PBEsol+DMFT predicts that rhombohedral LiCaRuGa₃ (No. 160) (-0.75% biaxial strain in the (0001) plane) has a largest persistent d-electron local moment in the paramagnet of 0.144 Bohr magnetons, a largest unscreened (instantaneous) d-shell local moment of 1.455 Bohr magnetons and a ratio of the quasiparticle effective mass to the band mass of 1.100.
PBEsol+DMFT gives cubic ScVF₆ (No. 225) a largest persistent d-electron local moment in the paramagnet of 1.961 Bohr magnetons and a largest unscreened (instantaneous) d-shell local moment of 2.079 Bohr magnetons.
PBEsol+DMFT predicts that cubic Lu₃FeSb (No. 221) has a largest persistent d-electron local moment in the paramagnet of 0.219 Bohr magnetons, a largest unscreened (instantaneous) d-shell local moment of 1.631 Bohr magnetons and a ratio of the quasiparticle effective mass to the band mass of 1.103.
PBEsol+DMFT gives tetragonal Mn₂Ni₃Cu (No. 123) a largest persistent d-electron local moment in the paramagnet of 2.842 Bohr magnetons and a largest unscreened (instantaneous) d-shell local moment of 3.192 Bohr magnetons.
PBEsol+DMFT gives orthorhombic V₂Ni₃Pd (No. 25) a largest persistent d-electron local moment in the paramagnet of 0.307 Bohr magnetons, a largest unscreened (instantaneous) d-shell local moment of 1.950 Bohr magnetons and a ratio of the quasiparticle effective mass to the band mass of 1.430.
PBEsol+DMFT predicts that CoN (F-43m) (at 9 GPa) has a largest persistent d-electron local moment in the paramagnet of 0.252 Bohr magnetons, a largest unscreened (instantaneous) d-shell local moment of 1.613 Bohr magnetons and a ratio of the quasiparticle effective mass to the band mass of 1.413.
PBEsol+DMFT gives tetragonal TaCuRhZn (No. 119) a largest persistent d-electron local moment in the paramagnet of 0.091 Bohr magnetons, a largest unscreened (instantaneous) d-shell local moment of 1.193 Bohr magnetons and a ratio of the quasiparticle effective mass to the band mass of 1.034.
PBEsol+DMFT gives hexagonal CrCo₅ (No. 189) (on the lattice of CrIr5) a largest persistent d-electron local moment in the paramagnet of 3.992 Bohr magnetons and a largest unscreened (instantaneous) d-shell local moment of 4.153 Bohr magnetons.
PBEsol+DMFT gives tetragonal CuNb₂Sb₃ (No. 115) (+1.5% uniaxial strain along [001], other dimensions held) a largest persistent d-electron local moment in the paramagnet of 0.193 Bohr magnetons, a largest unscreened (instantaneous) d-shell local moment of 1.770 Bohr magnetons and a ratio of the quasiparticle effective mass to the band mass of 1.138.
PBEsol+DMFT predicts that monoclinic Mn₄FeGa (No. 12) has a largest persistent d-electron local moment in the paramagnet of 1.462 Bohr magnetons, a largest unscreened (instantaneous) d-shell local moment of 2.448 Bohr magnetons and a ratio of the quasiparticle effective mass to the band mass of 2.741.
PBEsol+DMFT gives tetragonal TiGaAl₂ (No. 139) (on the lattice of ZrGaAl2) a largest persistent d-electron local moment in the paramagnet of 0.154 Bohr magnetons, a largest unscreened (instantaneous) d-shell local moment of 1.662 Bohr magnetons and a ratio of the quasiparticle effective mass to the band mass of 1.147.
PBEsol+DMFT gives tetragonal TiVCo₂Sb₂ (No. 115) a largest persistent d-electron local moment in the paramagnet of 1.130 Bohr magnetons, a largest unscreened (instantaneous) d-shell local moment of 2.173 Bohr magnetons and a ratio of the quasiparticle effective mass to the band mass of 1.799.
PBEsol+DMFT predicts that tetragonal TiCuAl₃ (No. 107) has a largest persistent d-electron local moment in the paramagnet of 0.116 Bohr magnetons, a largest unscreened (instantaneous) d-shell local moment of 1.640 Bohr magnetons and a ratio of the quasiparticle effective mass to the band mass of 1.088.
PBEsol+DMFT gives tetragonal ScTiSi (No. 129) a largest persistent d-electron local moment in the paramagnet of 0.264 Bohr magnetons, a largest unscreened (instantaneous) d-shell local moment of 1.657 Bohr magnetons and a ratio of the quasiparticle effective mass to the band mass of 1.198.
PBEsol+DMFT predicts that hexagonal PdIrGe (No. 186) has a largest persistent d-electron local moment in the paramagnet of 0.029 Bohr magnetons, a largest unscreened (instantaneous) d-shell local moment of 0.759 Bohr magnetons and a ratio of the quasiparticle effective mass to the band mass of 1.013.
PBEsol+DMFT gives hexagonal barium nickel trioxide (BaNiO₃) (No. 186) a largest persistent d-electron local moment in the paramagnet of 0.032 Bohr magnetons and a largest unscreened (instantaneous) d-shell local moment of 1.181 Bohr magnetons.
PBEsol+DMFT predicts that cubic IrRhZnAl (No. 216) has a largest persistent d-electron local moment in the paramagnet of 0.020 Bohr magnetons, a largest unscreened (instantaneous) d-shell local moment of 1.106 Bohr magnetons and a ratio of the quasiparticle effective mass to the band mass of 1.043.
PBEsol+DMFT gives rhombohedral YVN₂ (No. 166) (on the lattice of YTaN2) a largest persistent d-electron local moment in the paramagnet of 1.057 Bohr magnetons, a largest unscreened (instantaneous) d-shell local moment of 1.962 Bohr magnetons and a ratio of the quasiparticle effective mass to the band mass of 2.301.
PBEsol+DMFT gives tetragonal NbSiSb (No. 129) a largest persistent d-electron local moment in the paramagnet of 0.084 Bohr magnetons, a largest unscreened (instantaneous) d-shell local moment of 1.715 Bohr magnetons and a ratio of the quasiparticle effective mass to the band mass of 1.071.
PBEsol+DMFT gives orthorhombic Zr₂NbN₃ (No. 71) a largest persistent d-electron local moment in the paramagnet of 0.130 Bohr magnetons, a largest unscreened (instantaneous) d-shell local moment of 1.613 Bohr magnetons and a ratio of the quasiparticle effective mass to the band mass of 1.071.
PBEsol+DMFT predicts that AlB2-type manganese diboride (+1.5% uniaxial strain along [1-100]) has a largest persistent d-electron local moment in the paramagnet of 1.827 Bohr magnetons and a largest unscreened (instantaneous) d-shell local moment of 2.508 Bohr magnetons.
PBEsol+DMFT predicts that cubic TiCo₂Si (No. 225) has a largest persistent d-electron local moment in the paramagnet of 0.450 Bohr magnetons, a largest unscreened (instantaneous) d-shell local moment of 1.423 Bohr magnetons and a ratio of the quasiparticle effective mass to the band mass of 1.800.
PBEsol+DMFT predicts that rutile vanadium(IV) oxide (No. 136) has a largest persistent d-electron local moment in the paramagnet of 0.614 Bohr magnetons, a largest unscreened (instantaneous) d-shell local moment of 1.571 Bohr magnetons and a ratio of the quasiparticle effective mass to the band mass of 1.954.
PBEsol+DMFT predicts that monoclinic VWCN (No. 6) (on the lattice of TaWCN) has a largest persistent d-electron local moment in the paramagnet of 0.076 Bohr magnetons, a largest unscreened (instantaneous) d-shell local moment of 1.739 Bohr magnetons and a ratio of the quasiparticle effective mass to the band mass of 1.180.
PBEsol+DMFT gives monoclinic MoCr₅ (No. 12) a largest persistent d-electron local moment in the paramagnet of 0.163 Bohr magnetons, a largest unscreened (instantaneous) d-shell local moment of 1.968 Bohr magnetons and a ratio of the quasiparticle effective mass to the band mass of 1.236.
PBEsol+DMFT predicts that cubic ZrV₄W (No. 216) (at 9 GPa) has a largest persistent d-electron local moment in the paramagnet of 0.199 Bohr magnetons, a largest unscreened (instantaneous) d-shell local moment of 1.862 Bohr magnetons and a ratio of the quasiparticle effective mass to the band mass of 1.177.
PBEsol+DMFT predicts that cubic MgZrPdAl (No. 216) (on the lattice of MgZrPdZn) has a largest persistent d-electron local moment in the paramagnet of 0.026 Bohr magnetons, a largest unscreened (instantaneous) d-shell local moment of 0.749 Bohr magnetons and a ratio of the quasiparticle effective mass to the band mass of 1.009.
PBEsol+DMFT predicts that hexagonal molybdenum monophosphide (MoP) (No. 187) has a largest persistent d-electron local moment in the paramagnet of 0.078 Bohr magnetons, a largest unscreened (instantaneous) d-shell local moment of 1.714 Bohr magnetons and a ratio of the quasiparticle effective mass to the band mass of 1.089.
PBEsol+DMFT predicts that TiSTe (P-6m2) (on the lattice of MoSTe) has a largest persistent d-electron local moment in the paramagnet of 0.292 Bohr magnetons, a largest unscreened (instantaneous) d-shell local moment of 1.656 Bohr magnetons and a ratio of the quasiparticle effective mass to the band mass of 1.159.
PBEsol+DMFT gives tetragonal Rh₂Pd₃ (No. 139) a largest persistent d-electron local moment in the paramagnet of 0.292 Bohr magnetons, a largest unscreened (instantaneous) d-shell local moment of 1.322 Bohr magnetons and a ratio of the quasiparticle effective mass to the band mass of 1.302.
PBEsol+DMFT predicts that orthorhombic BaRu₂P₂ (No. 69) has a largest persistent d-electron local moment in the paramagnet of 0.034 Bohr magnetons, a largest unscreened (instantaneous) d-shell local moment of 1.436 Bohr magnetons and a ratio of the quasiparticle effective mass to the band mass of 1.091.
PBEsol+DMFT gives TaVSi2Sb2 (P4mm) a largest persistent d-electron local moment in the paramagnet of 0.140 Bohr magnetons, a largest unscreened (instantaneous) d-shell local moment of 1.828 Bohr magnetons and a ratio of the quasiparticle effective mass to the band mass of 1.133.